Relaxed structures from a DFT study of Pd at the Σ17 (530)[001] symmetric tilt grain boundary in bcc Mo

They can include metastable forms and reference structures, such as a clean host or a free molecule. Learned potentials proposed many of the starting structures, and made any amorphous part.

A periodic cell (Mo143Pd), relaxed in r2SCAN with the first 24 atoms held:
144
Lattice="9.4523 0 0 4.7262 9.186 0 0 0 26.3686" pbc="T T T"
Mo 3.284 4.9 0.523
Mo 6.435 4.9 0.523
Mo 9.585 4.9 0.523
Mo 4.811 7.105 0.649
Mo 7.962 7.105 0.649
Mo 11.112 7.105 0.649
Mo 2.116 0.154 1.606
Mo 5.267 0.154 1.606
Mo 8.418 0.154 1.606
Mo 3.649 2.293 1.946
Mo 6.8 2.293 1.946
Mo 9.951 2.293 1.946
Mo 6.012 6.886 24.422
Mo 9.163 6.886 24.422
Mo 12.314 6.886 24.422
Mo 4.479 4.747 24.763
Mo 7.63 4.747 24.763
Mo 10.781 4.747 24.763
Mo 2.448 2.512 25.72
Mo 5.598 2.512 25.72
Mo 8.749 2.512 25.72
Mo 0.921 0.307 25.845
Mo 4.072 0.307 25.845
Mo 7.223 0.307 25.845
Mo 5.051 4.434 2.583
Mo 8.203 4.433 2.583
Mo 11.353 4.433 2.581
Mo 3.488 6.627 3.042
Mo 6.639 6.626 3.043
Mo 9.789 6.627 3.041
Mo 5.149 8.741 3.641
Mo 8.3 8.743 3.644
Mo 11.45 8.742 3.644
Mo 1.994 1.755 4.18
Mo 5.146 1.755 4.178
Mo 8.298 1.754 4.18
Mo 3.546 3.895 4.703
Mo 6.696 3.894 4.702
Mo 9.848 3.897 4.703
Mo 5.118 6.055 5.238
Mo 8.269 6.055 5.237
Mo 11.42 6.054 5.235
Mo 6.705 8.207 5.79
Mo 9.857 8.204 5.793
Mo 13.007 8.203 5.793
Mo 3.557 1.18 6.322
Mo 6.708 1.182 6.317
Mo 9.857 1.181 6.316
Mo 1.97 3.339 6.876
Mo 5.121 3.338 6.878
Mo 8.273 3.341 6.873
Mo 3.548 5.497 7.4
Mo 6.699 5.498 7.394
Mo 9.852 5.5 7.404
Mo 8.291 7.644 7.947
Mo 11.439 7.646 7.944
Mo 5.138 7.646 7.95
Mo 1.986 0.627 8.486
Mo 5.148 0.625 8.499
Mo 8.298 0.632 8.478
Mo 3.533 2.753 9.027
Mo 6.673 2.767 9.019
Mo 9.83 2.761 9.023
Mo 5.094 4.961 9.545
Mo 8.244 4.966 9.538
Mo 11.393 4.967 9.546
Mo 6.764 7.075 10.143
Mo 13.062 7.091 10.145
Mo 9.927 7.09 10.169
Mo 0.5 0.068 10.6
Mo 3.636 0.063 10.57
Mo 6.814 0.089 10.557
Mo 1.845 2.222 11.281
Mo 4.993 2.189 11.313
Mo 8.148 2.214 11.27
Mo 3.391 4.354 11.56
Mo 6.524 4.358 11.574
Mo 9.663 4.375 11.578
Mo 8.562 6.57 12.49
Mo 5.477 6.619 12.593
Pd 10.248 8.712 12.648
Mo 13.312 8.788 12.649
Mo 7.041 8.828 12.655
Mo 11.86 6.519 12.782
Mo 4.539 4.279 13.719
Mo 7.69 4.274 13.723
Mo 10.849 4.273 13.713
Mo 6.103 2.105 13.944
Mo 9.256 2.101 13.926
Mo 2.939 2.116 13.961
Mo 8.907 9.108 14.746
Mo 5.764 9.083 14.75
Mo 12.096 9.1 14.78
Mo 10.535 6.949 15.125
Mo 7.401 6.952 15.13
Mo 4.246 6.931 15.152
Mo 2.799 4.804 15.763
Mo 5.951 4.796 15.76
Mo 9.102 4.795 15.763
Mo 7.514 2.591 16.244
Mo 10.666 2.591 16.248
Mo 4.369 2.606 16.254
Mo 2.729 0.464 16.811
Mo 5.865 0.458 16.801
Mo 9.033 0.462 16.826
Mo 9.032 7.461 17.347
Mo 5.884 7.46 17.352
Mo 12.181 7.462 17.355
Mo 4.33 5.31 17.892
Mo 7.481 5.309 17.883
Mo 10.63 5.311 17.88
Mo 2.756 3.142 18.421
Mo 5.907 3.14 18.418
Mo 9.057 3.142 18.423
Mo 1.173 0.983 18.976
Mo 4.321 0.983 18.971
Mo 7.47 0.983 18.971
Mo 4.323 8.007 19.502
Mo 7.474 8.004 19.495
Mo 10.622 8.004 19.497
Mo 5.906 5.84 20.053
Mo 9.057 5.842 20.052
Mo 12.207 5.842 20.052
Mo 4.33 3.67 20.581
Mo 7.481 3.671 20.58
Mo 10.631 3.674 20.579
Mo 2.747 1.513 21.132
Mo 5.898 1.514 21.135
Mo 9.049 1.514 21.136
Mo 5.899 8.535 21.671
Mo 9.05 8.536 21.668
Mo 12.2 8.536 21.67
Mo 4.354 6.386 22.194
Mo 7.506 6.386 22.194
Mo 10.656 6.386 22.195
Mo 2.785 4.183 22.72
Mo 5.936 4.183 22.721
Mo 9.086 4.183 22.72
Mo 1.117 2.058 23.328
Mo 4.267 2.058 23.329
Mo 7.419 2.058 23.33
Mo 7.412 9.048 23.786
Mo 10.562 9.048 23.787
Mo 13.713 9.048 23.787

A periodic cell (Mo143Pd), relaxed in r2SCAN with the first 24 atoms held:
144
Lattice="9.4523 0 0 4.7262 9.186 0 0 0 26.3686" pbc="T T T"
Mo 3.284 4.9 0.523
Mo 6.435 4.9 0.523
Mo 9.585 4.9 0.523
Mo 4.811 7.105 0.649
Mo 7.962 7.105 0.649
Mo 11.112 7.105 0.649
Mo 2.116 0.154 1.606
Mo 5.267 0.154 1.606
Mo 8.418 0.154 1.606
Mo 3.649 2.293 1.946
Mo 6.8 2.293 1.946
Mo 9.951 2.293 1.946
Mo 6.012 6.886 24.422
Mo 9.163 6.886 24.422
Mo 12.314 6.886 24.422
Mo 4.479 4.747 24.763
Mo 7.63 4.747 24.763
Mo 10.781 4.747 24.763
Mo 2.448 2.512 25.72
Mo 5.598 2.512 25.72
Mo 8.749 2.512 25.72
Mo 0.921 0.307 25.845
Mo 4.072 0.307 25.845
Mo 7.223 0.307 25.845
Mo 5.05 4.439 2.581
Mo 8.2 4.437 2.581
Mo 11.352 4.439 2.583
Mo 3.487 6.633 3.041
Mo 6.638 6.635 3.042
Mo 9.788 6.631 3.04
Mo 11.448 8.75 3.644
Mo 5.146 8.75 3.645
Mo 8.297 8.75 3.644
Mo 1.992 1.763 4.178
Mo 5.145 1.765 4.176
Mo 8.294 1.763 4.18
Mo 3.54 3.906 4.702
Mo 6.693 3.906 4.699
Mo 9.844 3.906 4.705
Mo 5.115 6.064 5.232
Mo 8.263 6.064 5.233
Mo 11.415 6.067 5.236
Mo 6.699 8.221 5.795
Mo 9.851 8.216 5.787
Mo 13.002 8.216 5.789
Mo 3.549 1.198 6.318
Mo 6.7 1.195 6.318
Mo 9.851 1.197 6.32
Mo 1.965 3.355 6.876
Mo 5.119 3.356 6.87
Mo 8.264 3.355 6.871
Mo 3.542 5.514 7.399
Mo 6.692 5.512 7.392
Mo 9.844 5.512 7.398
Mo 5.132 7.665 7.935
Mo 8.281 7.66 7.935
Mo 11.433 7.667 7.95
Mo 5.132 0.644 8.479
Mo 8.282 0.645 8.484
Mo 1.98 0.657 8.489
Mo 3.53 2.785 9.037
Mo 6.67 2.781 9.022
Mo 9.819 2.78 9.032
Mo 5.086 4.993 9.538
Mo 8.235 4.994 9.542
Mo 11.381 4.977 9.538
Mo 6.757 7.102 10.136
Mo 9.92 7.104 10.136
Mo 13.06 7.107 10.142
Mo 0.483 0.062 10.565
Mo 3.645 0.075 10.562
Mo 6.783 0.117 10.586
Mo 4.963 2.265 11.258
Mo 8.194 2.26 11.267
Pd 1.886 2.203 11.464
Mo 6.533 4.4 11.565
Mo 9.664 4.438 11.559
Mo 3.392 4.46 11.565
Mo 8.598 6.672 12.549
Mo 5.481 6.668 12.619
Mo 11.751 6.68 12.554
Mo 6.997 8.871 12.647
Mo 10.154 8.869 12.65
Mo 13.318 8.866 12.638
Mo 4.549 4.258 13.685
Mo 7.715 4.294 13.696
Mo 10.885 4.275 13.697
Mo 6.15 2.11 13.905
Mo 9.273 2.11 13.933
Mo 2.955 2.065 14.063
Mo 5.776 9.08 14.763
Mo 8.924 9.068 14.781
Mo 12.077 9.068 14.762
Mo 4.237 6.916 15.124
Mo 7.385 6.917 15.122
Mo 10.54 6.911 15.121
Mo 5.958 4.777 15.746
Mo 2.812 4.783 15.763
Mo 9.119 4.774 15.752
Mo 7.526 2.579 16.237
Mo 4.386 2.58 16.251
Mo 10.684 2.579 16.256
Mo 2.731 0.437 16.842
Mo 5.885 0.444 16.823
Mo 9.034 0.444 16.821
Mo 5.886 7.442 17.351
Mo 9.035 7.436 17.355
Mo 12.186 7.442 17.354
Mo 4.336 5.293 17.882
Mo 7.486 5.292 17.878
Mo 10.636 5.291 17.881
Mo 2.762 3.126 18.424
Mo 5.914 3.127 18.421
Mo 9.064 3.126 18.42
Mo 1.175 0.966 18.981
Mo 4.328 0.968 18.976
Mo 7.479 0.968 18.976
Mo 4.327 7.989 19.498
Mo 7.479 7.986 19.503
Mo 10.629 7.988 19.496
Mo 5.911 5.83 20.051
Mo 9.061 5.827 20.052
Mo 12.212 5.829 20.052
Mo 4.335 3.661 20.581
Mo 7.485 3.661 20.578
Mo 10.634 3.662 20.581
Mo 2.75 1.504 21.135
Mo 5.901 1.503 21.135
Mo 9.051 1.504 21.134
Mo 5.901 8.525 21.672
Mo 9.052 8.525 21.671
Mo 12.203 8.526 21.671
Mo 4.358 6.378 22.193
Mo 7.509 6.377 22.194
Mo 10.659 6.379 22.194
Mo 2.786 4.177 22.722
Mo 5.936 4.178 22.721
Mo 9.088 4.177 22.722
Mo 1.119 2.053 23.33
Mo 4.27 2.053 23.33
Mo 7.42 2.053 23.329
Mo 7.414 9.043 23.787
Mo 10.565 9.043 23.787
Mo 13.715 9.043 23.787

A periodic cell (Mo143Pd), relaxed in r2SCAN with the first 24 atoms held:
144
Lattice="9.4523 0 0 4.7262 9.186 0 0 0 26.3686" pbc="T T T"
Mo 3.284 4.9 0.523
Mo 6.435 4.9 0.523
Mo 9.585 4.9 0.523
Mo 4.811 7.105 0.649
Mo 7.962 7.105 0.649
Mo 11.112 7.105 0.649
Mo 2.116 0.154 1.606
Mo 5.267 0.154 1.606
Mo 8.418 0.154 1.606
Mo 3.649 2.293 1.946
Mo 6.8 2.293 1.946
Mo 9.951 2.293 1.946
Mo 6.012 6.886 24.422
Mo 9.163 6.886 24.422
Mo 12.314 6.886 24.422
Mo 4.479 4.747 24.763
Mo 7.63 4.747 24.763
Mo 10.781 4.747 24.763
Mo 2.448 2.512 25.72
Mo 5.598 2.512 25.72
Mo 8.749 2.512 25.72
Mo 0.921 0.307 25.845
Mo 4.072 0.307 25.845
Mo 7.223 0.307 25.845
Mo 5.05 4.439 2.582
Mo 8.201 4.44 2.582
Mo 11.351 4.439 2.583
Mo 3.486 6.634 3.044
Mo 6.634 6.635 3.04
Mo 9.787 6.633 3.04
Mo 5.147 8.748 3.642
Mo 8.3 8.75 3.649
Mo 11.447 8.749 3.647
Mo 1.992 1.759 4.175
Mo 5.144 1.763 4.18
Mo 8.295 1.761 4.174
Mo 3.544 3.904 4.697
Mo 6.694 3.903 4.697
Mo 9.845 3.909 4.707
Mo 5.113 6.067 5.239
Mo 8.265 6.069 5.236
Mo 11.416 6.068 5.237
Mo 6.701 8.218 5.789
Mo 9.854 8.215 5.793
Mo 13.006 8.219 5.789
Mo 3.556 1.191 6.318
Mo 6.706 1.19 6.319
Mo 9.855 1.188 6.317
Mo 1.968 3.348 6.858
Mo 5.117 3.348 6.875
Mo 8.269 3.347 6.856
Mo 3.547 5.515 7.391
Mo 6.694 5.514 7.388
Mo 9.849 5.532 7.407
Mo 5.136 7.671 7.955
Mo 8.28 7.672 7.961
Mo 11.45 7.671 7.953
Mo 5.137 0.622 8.5
Mo 8.278 0.65 8.491
Mo 1.978 0.651 8.487
Mo 3.53 2.782 9.011
Mo 6.665 2.786 9.006
Mo 9.826 2.781 9.001
Mo 5.092 5.009 9.531
Mo 8.219 4.955 9.484
Mo 11.409 4.95 9.493
Mo 6.799 7.108 10.152
Mo 13.027 7.108 10.158
Pd 9.9 7.054 10.335
Mo 0.49 0.111 10.597
Mo 3.629 0.142 10.595
Mo 6.806 0.155 10.617
Mo 5.01 2.281 11.243
Mo 8.17 2.298 11.242
Mo 1.835 2.289 11.261
Mo 3.383 4.423 11.544
Mo 9.694 4.449 11.523
Mo 6.538 4.434 11.563
Mo 5.488 6.681 12.55
Mo 10.113 8.788 12.643
Mo 7.012 8.858 12.634
Mo 13.271 8.862 12.644
Mo 11.845 6.622 12.774
Mo 8.707 6.535 12.928
Mo 4.564 4.305 13.692
Mo 7.707 4.264 13.714
Mo 10.844 4.301 13.683
Mo 6.175 2.065 13.83
Mo 9.342 2.094 13.835
Mo 3.035 2.115 13.864
Mo 5.785 9.068 14.767
Mo 8.936 9.095 14.784
Mo 12.077 9.074 14.787
Mo 4.243 6.927 15.138
Mo 7.375 6.931 15.157
Mo 10.541 6.93 15.179
Mo 2.807 4.777 15.741
Mo 5.957 4.764 15.76
Mo 9.111 4.77 15.756
Mo 4.378 2.587 16.227
Mo 7.529 2.57 16.233
Mo 10.68 2.587 16.223
Mo 2.73 0.456 16.826
Mo 5.881 0.453 16.831
Mo 9.035 0.453 16.819
Mo 5.884 7.44 17.364
Mo 9.035 7.444 17.366
Mo 12.191 7.441 17.365
Mo 4.332 5.293 17.882
Mo 7.484 5.292 17.883
Mo 10.637 5.29 17.886
Mo 2.759 3.132 18.416
Mo 5.91 3.128 18.419
Mo 9.061 3.128 18.419
Mo 1.176 0.976 18.973
Mo 4.327 0.975 18.975
Mo 7.479 0.973 18.976
Mo 4.328 7.993 19.498
Mo 7.476 7.993 19.503
Mo 10.63 7.993 19.504
Mo 5.909 5.827 20.057
Mo 9.06 5.829 20.055
Mo 12.211 5.827 20.054
Mo 4.332 3.662 20.58
Mo 7.484 3.663 20.579
Mo 10.634 3.662 20.58
Mo 2.748 1.507 21.132
Mo 5.899 1.507 21.134
Mo 9.05 1.506 21.132
Mo 5.902 8.53 21.67
Mo 9.052 8.529 21.671
Mo 12.203 8.528 21.672
Mo 4.358 6.381 22.194
Mo 7.509 6.38 22.196
Mo 10.659 6.379 22.195
Mo 2.787 4.178 22.722
Mo 5.937 4.178 22.723
Mo 9.088 4.177 22.722
Mo 1.121 2.055 23.33
Mo 4.272 2.054 23.329
Mo 7.423 2.056 23.329
Mo 7.413 9.044 23.787
Mo 10.564 9.045 23.787
Mo 13.715 9.044 23.786

A periodic cell (Mo143Pd), relaxed in r2SCAN with the first 24 atoms held:
144
Lattice="9.4523 0 0 4.7262 9.186 0 0 0 26.3686" pbc="T T T"
Mo 3.284 4.9 0.523
Mo 6.435 4.9 0.523
Mo 9.585 4.9 0.523
Mo 4.811 7.105 0.649
Mo 7.962 7.105 0.649
Mo 11.112 7.105 0.649
Mo 2.116 0.154 1.606
Mo 5.267 0.154 1.606
Mo 8.418 0.154 1.606
Mo 3.649 2.293 1.946
Mo 6.8 2.293 1.946
Mo 9.951 2.293 1.946
Mo 6.012 6.886 24.422
Mo 9.163 6.886 24.422
Mo 12.314 6.886 24.422
Mo 4.479 4.747 24.763
Mo 7.63 4.747 24.763
Mo 10.781 4.747 24.763
Mo 2.448 2.512 25.72
Mo 5.598 2.512 25.72
Mo 8.749 2.512 25.72
Mo 0.921 0.307 25.845
Mo 4.072 0.307 25.845
Mo 7.223 0.307 25.845
Mo 5.045 4.454 2.58
Mo 8.196 4.454 2.58
Mo 11.347 4.455 2.581
Mo 3.48 6.65 3.041
Mo 6.629 6.651 3.041
Mo 9.781 6.651 3.042
Mo 5.144 8.773 3.648
Mo 8.295 8.772 3.647
Mo 11.446 8.773 3.646
Mo 1.99 1.79 4.174
Mo 5.14 1.79 4.174
Mo 8.29 1.791 4.176
Mo 3.539 3.938 4.7
Mo 6.69 3.94 4.7
Mo 9.84 3.938 4.699
Mo 5.11 6.102 5.231
Mo 8.262 6.1 5.233
Mo 11.413 6.102 5.233
Mo 6.699 8.258 5.79
Mo 9.847 8.259 5.791
Mo 12.999 8.257 5.786
Mo 3.548 1.242 6.315
Mo 6.7 1.243 6.314
Mo 9.848 1.242 6.316
Mo 1.962 3.402 6.869
Mo 5.113 3.4 6.869
Mo 8.263 3.404 6.873
Mo 3.538 5.565 7.396
Mo 6.689 5.566 7.394
Mo 9.841 5.567 7.392
Mo 5.12 7.726 7.94
Mo 8.274 7.724 7.944
Mo 11.43 7.726 7.934
Mo 1.97 0.706 8.484
Mo 5.12 0.704 8.486
Mo 8.273 0.702 8.478
Mo 3.522 2.857 9.022
Mo 6.673 2.855 9.016
Mo 9.822 2.862 9.018
Mo 5.099 5.043 9.549
Mo 8.247 5.05 9.543
Mo 11.396 5.047 9.545
Mo 6.729 7.178 10.126
Mo 9.909 7.167 10.123
Mo 13.048 7.17 10.125
Mo 0.45 0.198 10.591
Mo 3.608 0.177 10.593
Mo 6.755 0.198 10.596
Mo 1.873 2.346 11.232
Mo 8.18 2.337 11.233
Mo 5.017 2.329 11.252
Mo 3.412 4.505 11.607
Mo 6.555 4.472 11.613
Mo 9.694 4.495 11.612
Mo 5.364 6.727 12.429
Mo 11.572 6.715 12.413
Pd 8.367 6.719 12.502
Mo 10.095 8.903 12.635
Mo 13.216 8.871 12.63
Mo 6.882 8.985 12.637
Mo 10.966 4.227 13.702
Mo 4.664 4.272 13.719
Mo 7.872 4.274 13.719
Mo 3.08 2.078 13.831
Mo 6.236 2.1 13.806
Mo 9.369 2.066 13.837
Mo 5.744 8.969 14.776
Mo 8.88 8.991 14.78
Mo 12.035 8.999 14.77
Mo 4.197 6.846 15.097
Mo 10.511 6.83 15.085
Mo 7.377 6.812 15.16
Mo 2.843 4.688 15.784
Mo 5.997 4.69 15.802
Mo 9.153 4.68 15.806
Mo 4.402 2.504 16.224
Mo 7.55 2.504 16.221
Mo 10.703 2.495 16.232
Mo 2.721 0.385 16.824
Mo 5.869 0.379 16.814
Mo 9.023 0.382 16.816
Mo 9.03 7.367 17.347
Mo 12.186 7.374 17.342
Mo 5.88 7.372 17.353
Mo 4.344 5.232 17.886
Mo 7.496 5.226 17.902
Mo 10.65 5.23 17.891
Mo 2.771 3.064 18.428
Mo 5.922 3.06 18.43
Mo 9.071 3.061 18.43
Mo 1.181 0.913 18.972
Mo 4.333 0.913 18.969
Mo 7.483 0.914 18.969
Mo 4.331 7.941 19.495
Mo 7.483 7.941 19.496
Mo 10.633 7.941 19.492
Mo 5.914 5.785 20.055
Mo 9.066 5.784 20.057
Mo 12.216 5.785 20.055
Mo 4.338 3.618 20.579
Mo 7.488 3.617 20.584
Mo 10.64 3.619 20.582
Mo 2.753 1.467 21.133
Mo 5.903 1.466 21.134
Mo 9.054 1.467 21.133
Mo 5.905 8.495 21.67
Mo 9.057 8.495 21.668
Mo 12.207 8.494 21.667
Mo 4.358 6.352 22.192
Mo 7.509 6.352 22.192
Mo 10.661 6.352 22.191
Mo 2.789 4.153 22.727
Mo 5.94 4.153 22.726
Mo 9.09 4.153 22.727
Mo 1.124 2.035 23.33
Mo 4.275 2.036 23.331
Mo 7.425 2.035 23.331
Mo 7.417 9.028 23.787
Mo 10.568 9.027 23.787
Mo 13.719 9.028 23.787

A periodic cell (Mo143Pd), relaxed in r2SCAN with the first 24 atoms held:
144
Lattice="9.4523 0 0 4.7262 9.186 0 0 0 26.3686" pbc="T T T"
Mo 3.284 4.9 0.523
Mo 6.435 4.9 0.523
Mo 9.585 4.9 0.523
Mo 4.811 7.105 0.649
Mo 7.962 7.105 0.649
Mo 11.112 7.105 0.649
Mo 2.116 0.154 1.606
Mo 5.267 0.154 1.606
Mo 8.418 0.154 1.606
Mo 3.649 2.293 1.946
Mo 6.8 2.293 1.946
Mo 9.951 2.293 1.946
Mo 6.012 6.886 24.422
Mo 9.163 6.886 24.422
Mo 12.314 6.886 24.422
Mo 4.479 4.747 24.763
Mo 7.63 4.747 24.763
Mo 10.781 4.747 24.763
Mo 2.448 2.512 25.72
Mo 5.598 2.512 25.72
Mo 8.749 2.512 25.72
Mo 0.921 0.307 25.845
Mo 4.072 0.307 25.845
Mo 7.223 0.307 25.845
Mo 5.052 4.409 2.58
Mo 8.204 4.412 2.583
Mo 11.354 4.412 2.583
Mo 3.492 6.604 3.043
Mo 6.641 6.601 3.042
Mo 9.794 6.603 3.041
Mo 5.144 8.713 3.641
Mo 8.296 8.709 3.638
Mo 11.447 8.709 3.64
Mo 1.988 1.72 4.187
Mo 5.14 1.719 4.186
Mo 8.291 1.716 4.182
Mo 3.541 3.856 4.706
Mo 6.693 3.85 4.708
Mo 9.842 3.851 4.709
Mo 5.11 6.002 5.232
Mo 8.259 6.005 5.234
Mo 11.412 5.999 5.237
Mo 6.701 8.15 5.785
Mo 9.851 8.148 5.791
Mo 13.002 8.149 5.792
Mo 3.548 1.126 6.313
Mo 6.7 1.122 6.322
Mo 9.847 1.127 6.327
Mo 1.956 3.271 6.892
Mo 5.11 3.272 6.885
Mo 8.261 3.269 6.877
Mo 3.539 5.423 7.408
Mo 6.678 5.431 7.39
Mo 9.835 5.421 7.41
Mo 11.432 7.545 7.928
Mo 5.135 7.558 7.931
Mo 8.291 7.565 7.929
Mo 1.993 0.558 8.469
Mo 5.14 0.556 8.475
Mo 8.296 0.566 8.484
Mo 3.506 2.669 9.051
Mo 6.662 2.679 9.056
Mo 9.797 2.684 9.087
Mo 8.189 4.886 9.487
Mo 5.058 4.859 9.557
Mo 11.356 4.856 9.552
Mo 6.793 6.977 10.147
Mo 9.929 6.941 10.195
Mo 3.63 6.967 10.162
Mo 5.272 9.133 10.516
Mo 8.411 9.112 10.526
Mo 11.532 9.084 10.49
Mo 1.763 2.079 11.343
Mo 4.882 2.123 11.389
Pd 9.453 4.162 11.563
Mo 3.319 4.31 11.588
Mo 6.494 4.279 11.575
Mo 7.895 1.933 11.726
Mo 5.587 6.605 12.633
Mo 7.195 8.829 12.648
Mo 13.514 8.806 12.636
Mo 10.35 8.854 12.646
Mo 8.761 6.652 12.818
Mo 11.927 6.66 12.757
Mo 4.504 4.362 13.715
Mo 7.622 4.387 13.749
Mo 10.811 4.377 13.677
Mo 2.862 2.24 14.016
Mo 6.016 2.233 14.057
Mo 9.182 2.235 14.061
Mo 1.104 0.029 14.711
Mo 4.253 0.05 14.713
Mo 7.408 0.058 14.694
Mo 4.273 7.032 15.148
Mo 7.425 7.038 15.145
Mo 10.572 7.056 15.15
Mo 2.785 4.902 15.732
Mo 9.115 4.901 15.738
Mo 5.938 4.903 15.773
Mo 4.359 2.697 16.279
Mo 7.516 2.698 16.283
Mo 10.666 2.698 16.265
Mo 2.754 0.545 16.814
Mo 5.909 0.548 16.817
Mo 9.056 0.544 16.812
Mo 5.899 7.557 17.347
Mo 9.053 7.556 17.341
Mo 12.202 7.557 17.335
Mo 4.337 5.396 17.891
Mo 7.494 5.395 17.887
Mo 10.643 5.396 17.884
Mo 2.766 3.222 18.421
Mo 5.915 3.221 18.432
Mo 9.069 3.22 18.425
Mo 4.332 1.047 18.977
Mo 7.481 1.049 18.976
Mo 1.178 1.051 18.977
Mo 4.332 8.07 19.5
Mo 7.482 8.068 19.501
Mo 10.635 8.068 19.502
Mo 12.215 5.904 20.049
Mo 5.912 5.904 20.054
Mo 9.064 5.904 20.052
Mo 4.336 3.725 20.582
Mo 7.487 3.727 20.582
Mo 10.639 3.727 20.58
Mo 2.752 1.561 21.136
Mo 5.904 1.56 21.138
Mo 9.055 1.56 21.137
Mo 5.903 8.578 21.67
Mo 9.054 8.578 21.67
Mo 12.204 8.578 21.67
Mo 4.363 6.421 22.196
Mo 7.514 6.422 22.198
Mo 10.664 6.421 22.197
Mo 2.788 4.216 22.716
Mo 5.939 4.216 22.717
Mo 9.09 4.215 22.716
Mo 1.116 2.082 23.328
Mo 4.266 2.081 23.329
Mo 7.418 2.082 23.33
Mo 7.411 9.069 23.787
Mo 10.562 9.069 23.786
Mo 13.713 9.068 23.787

A periodic cell (Mo143Pd), relaxed in r2SCAN with the first 24 atoms held:
144
Lattice="9.4523 0 0 4.7262 9.186 0 0 0 26.3686" pbc="T T T"
Mo 3.284 4.9 0.523
Mo 6.435 4.9 0.523
Mo 9.585 4.9 0.523
Mo 4.811 7.105 0.649
Mo 7.962 7.105 0.649
Mo 11.112 7.105 0.649
Mo 2.116 0.154 1.606
Mo 5.267 0.154 1.606
Mo 8.418 0.154 1.606
Mo 3.649 2.293 1.946
Mo 6.8 2.293 1.946
Mo 9.951 2.293 1.946
Mo 6.012 6.886 24.422
Mo 9.163 6.886 24.422
Mo 12.314 6.886 24.422
Mo 4.479 4.747 24.763
Mo 7.63 4.747 24.763
Mo 10.781 4.747 24.763
Mo 2.448 2.512 25.72
Mo 5.598 2.512 25.72
Mo 8.749 2.512 25.72
Mo 0.921 0.307 25.845
Mo 4.072 0.307 25.845
Mo 7.223 0.307 25.845
Mo 5.052 4.423 2.586
Mo 8.203 4.418 2.583
Mo 11.354 4.417 2.583
Mo 3.493 6.609 3.04
Mo 6.64 6.609 3.043
Mo 9.792 6.608 3.043
Mo 5.147 8.716 3.639
Mo 8.296 8.717 3.639
Mo 11.45 8.718 3.638
Mo 1.992 1.729 4.181
Mo 5.142 1.731 4.178
Mo 8.294 1.73 4.187
Mo 3.541 3.869 4.707
Mo 6.692 3.868 4.705
Mo 9.841 3.865 4.71
Mo 8.26 6.017 5.24
Mo 11.412 6.015 5.232
Mo 5.111 6.023 5.253
Mo 6.696 8.157 5.79
Mo 9.848 8.157 5.788
Mo 13.002 8.157 5.787
Mo 3.556 1.143 6.304
Mo 6.69 1.145 6.299
Mo 9.852 1.139 6.317
Mo 1.957 3.298 6.875
Mo 5.114 3.295 6.88
Mo 8.263 3.298 6.887
Mo 3.541 5.443 7.413
Mo 6.69 5.447 7.418
Mo 9.836 5.437 7.416
Mo 8.275 7.577 7.94
Mo 11.43 7.571 7.923
Mo 5.133 7.609 7.977
Mo 2.037 0.608 8.415
Mo 8.244 0.597 8.414
Mo 5.144 0.575 8.467
Mo 3.498 2.685 9.051
Mo 6.654 2.688 9.056
Mo 9.799 2.658 9.07
Mo 5.063 4.889 9.554
Mo 8.215 4.881 9.565
Mo 11.351 4.856 9.551
Mo 3.612 6.946 10.169
Mo 6.749 7.015 10.188
Mo 9.927 7.01 10.153
Pd 0.444 0.076 10.385
Mo 11.553 9.135 10.501
Mo 8.397 9.166 10.507
Mo 4.879 2.158 11.352
Mo 7.977 2.102 11.549
Mo 1.668 2.133 11.6
Mo 3.312 4.325 11.587
Mo 6.486 4.305 11.59
Mo 9.643 4.307 11.607
Mo 8.689 6.639 12.617
Mo 13.543 8.744 12.624
Mo 7.183 8.812 12.621
Mo 10.337 8.874 12.624
Mo 11.856 6.686 12.678
Mo 5.572 6.567 12.792
Mo 4.49 4.323 13.731
Mo 7.651 4.366 13.739
Mo 10.804 4.375 13.749
Mo 2.883 2.21 14.021
Mo 6.03 2.202 14.04
Mo 9.184 2.217 14.03
Mo 1.093 0.014 14.68
Mo 4.25 0 14.704
Mo 7.414 0.015 14.663
Mo 7.418 7.011 15.138
Mo 10.569 7.02 15.128
Mo 4.267 7.008 15.151
Mo 2.8 4.872 15.78
Mo 5.95 4.876 15.77
Mo 9.1 4.873 15.779
Mo 4.371 2.657 16.284
Mo 7.515 2.664 16.277
Mo 10.671 2.665 16.278
Mo 2.753 0.517 16.804
Mo 5.912 0.518 16.806
Mo 9.059 0.518 16.801
Mo 5.901 7.536 17.337
Mo 9.052 7.536 17.343
Mo 12.202 7.541 17.336
Mo 4.342 5.371 17.894
Mo 7.492 5.373 17.892
Mo 10.642 5.373 17.894
Mo 2.767 3.191 18.43
Mo 5.917 3.195 18.428
Mo 9.067 3.191 18.432
Mo 1.182 1.028 18.977
Mo 4.334 1.025 18.976
Mo 7.484 1.028 18.974
Mo 10.636 8.05 19.498
Mo 4.333 8.051 19.498
Mo 7.486 8.051 19.498
Mo 5.915 5.887 20.052
Mo 9.066 5.886 20.054
Mo 12.216 5.887 20.052
Mo 4.338 3.708 20.584
Mo 7.489 3.709 20.584
Mo 10.64 3.709 20.583
Mo 2.752 1.545 21.139
Mo 5.903 1.546 21.136
Mo 9.055 1.544 21.137
Mo 5.903 8.565 21.671
Mo 9.054 8.566 21.67
Mo 12.205 8.566 21.669
Mo 4.362 6.411 22.197
Mo 7.513 6.412 22.198
Mo 10.664 6.412 22.197
Mo 2.788 4.206 22.718
Mo 5.938 4.206 22.718
Mo 9.09 4.205 22.718
Mo 1.119 2.075 23.328
Mo 4.269 2.074 23.329
Mo 7.419 2.075 23.33
Mo 7.413 9.062 23.788
Mo 10.564 9.062 23.787
Mo 13.715 9.063 23.787
